Computed values

crystal, symmetry, case, theory, result
yttrium gallium oxide (YGaO3), "R-3c, No. 167", -, HSE06 hybrid DFT, calculated energy band gap 5.93 eV
barium copper bismuth selenide (BaCuBiSe3), "P2_1/m, No. 11", "(010) surface, film thickness 8.3 Å", HSEsol, calculated energy band gap 1.83 eV
ZrSe2Cl2, "C2/m, No. 12", -, PET-OMAD-S+D3(BJ) (machine-learned potential), bulk modulus B0 33 GPa
Ti2RuAu intermetallic, "P4/mmm, No. 123", -, r2SCAN+SOC, average DOS within approximately ±0.2 eV of the Fermi level 0.910 states/eV per atom; Fermi-surface average of vF 3.229 10⁵ m/s